Calculated properties

With r2SCAN+U with independent particles and r2SCAN+U's gap, where absorption reaches 1 per μm, we obtain for Y5W2O12 in C2/m (remark: by direct transitions alone, 0.23 eV above the indirect gap) a photon energy at which absorption reaches 1 per μm of 1.50 eV.

Calculations on orthorhombic SnWO4 with DFT-r2SCAN yield a lattice thermal conductivity along a at 300 K by the Boltzmann equation in r2SCAN of 1.80 W/(m K), a lattice thermal conductivity along b at 300 K by the Boltzmann equation in r2SCAN of 1.69 W/(m K), a lattice thermal conductivity along c at 300 K by the Boltzmann equation in r2SCAN of 1.52 W/(m K), a free path beyond which half of the heat is carried at 300 K by the Boltzmann equation in r2SCAN of 1.6 nm, a mean lattice thermal conductivity with one isotope of each element at 300 K by the Boltzmann equation in r2SCAN of 1.68 W/(m K) and a share of the heat-carrying phonons' scattering that is by four-phonon collisions at 300 K by the Boltzmann equation in r2SCAN of 20.8 %.